DFT results

CoSi₂ (cobalt silicide) [Fm-3m, #225], Crᵢ-Va(Co) complex, in a hole beside the vacant site / GGA-PBEsol (remark: it's magnetic in only some functionals) / local magnetic moment of the Cr defect atom along the cell's 0.00 μB